At the r2SCAN+rVV10 level, the reaction Zr-O-H* + Zr(NMe2)4 → Zr-O-Zr(NMe2)3* + HNMe2 (next cycle's ligand exchange; following O-H* + ZrCl4 → O-ZrCl3* + HCl and then O-ZrCl3* + H2O → O-ZrCl2(OH)* + HCl and then O-ZrCl2(OH)* + H2O → O-ZrCl(OH)2* + HCl and then O-ZrCl(OH)2* + H2O → O-Zr(OH)3* + HCl; the grafted Zr is bonded to one O and one OH of the surface) on low-cristobalite SiO₂(101) carrying 4.9 single (Q³) SiOH groups per 100 Å² (simulation cell of area 1.63 nm²) (remark: charges from the smooth valence density) shows a Bader charge of the reacting Zr atom at the transition state of 2.43 e and a Bader charge of the reacting N atom at the transition state of -1.30 e.

At the rev-vdW-DF2 level, the band of the symmetric C-H stretch of CH3 bonded to C (2 modes per cell) at the reacting site after the step O-H* + GaEt3 → O-GaEt2* + C2H6 on hydroxylated monoclinic HfO2(-111), with 2.3 terminal OH and 2.3 bridging OH per nm² (1.3 nm² cell) (remark: not checked against measurements; the product may have lower forms) shows an infrared intensity (per cell, field normal to the surface) of 24 km/mol.